* NbCuGa [Amm2]: r2SCAN density of states at the Fermi level 0.36 per eV per atom
* BaAu2GaSn [I-4m2]: r2SCAN 400–700 nm absorption cross section per volume of a sphere in water in the small-particle limit 23 μm²/μm³, 700–1350 nm absorption cross section per volume of a sphere in water in the small-particle limit 4.9 μm²/μm³
* KMo(BO₃)₂ [R3̄]: r2SCAN+U shifted to the HSE06 gap theoretical blueshift of the absorption onset from the bandgap 0.43 eV, E_onset (direct absorption, α = 10/μm) 2.19 eV, α_direct at λ = 589 nm 0.99 per μm, ideal PCE at 0.5 μm absorber thickness (direct transitions only) 14.8 %
* Zr₄ZnSn [P4/mcc]: r2SCAN average Zr Bader charge 0.74 e, average Zn Bader charge -1.51 e, average Sn Bader charge -1.46 e
* Na₂AgYF₆ [P2₁/c]: r2SCAN E above hull 87 meV/atom, crystal binding energy relative to isolated atoms 4.58 eV/atom, ρ 3.93 g/cm^3
* Sc₂TiRu₂ [Cmmm]: r2SCAN unscreened free-carrier plasma energy ħω_p 3.93 eV, lowest of the three principal unscreened plasma energies 3.46 eV, first (lowest) plasmon energy 11.04 eV, opaque-surface solar absorptance α_sol 47 %, daylight transmittance of a 10 nm film 18 %, hyperbolic bandwidth 0.00 eV
* RbBi₂(SeO₃)F₅ [P2₁/c]: HSE06 theoretical min. direct gap 4.80 eV, theoretical band gap in the presence of spin-orbit coupling 3.96 eV, theoretical direct band gap with SOC 3.96 eV
* Ca₂Pt₃AuZn₄ [P4̄m2]: r2SCAN first-neighbor distance r(Pt–Zn) 2.46 angstrom, first-neighbor distance r(Au–Zn) 2.57 angstrom, first-neighbor distance r(Ca–Pt) 3.12 angstrom
* K₂RuCl₄F₂ [C2/m]: r2SCAN mean atoms-in-molecules (AIM) basin volume for K 21.1 Å^3, mean atoms-in-molecules (AIM) basin volume for Ru 11.8 Å^3, mean atoms-in-molecules (AIM) basin volume for Cl 29.0 Å^3, mean atoms-in-molecules (AIM) basin volume for F 16.0 Å^3
* K₆V₃Cl₁₄ [P3]: r2SCAN+U+rVV10 energy separation to the next valence band of the same spin 0.00 eV, separation of the valence-band edges of the two spin channels 2.03 eV
* La₃MnO₆ [Cmc2₁]: r2SCAN+U spontaneous magnetization 0.29 T
* Nb₄Fe₅Zn [P4/mmm]: r2SCAN Nb 4d electron count per atom (filled states) 4.4, occupied Nb 4d band centre relative to E_F -2.53 eV, Fe 3d electron count per atom (filled states) 6.8, occupied Fe 3d band centre relative to E_F -2.09 eV, Zn 3d electron count per atom (filled states) 9.9, occupied Zn 3d band centre relative to E_F -7.35 eV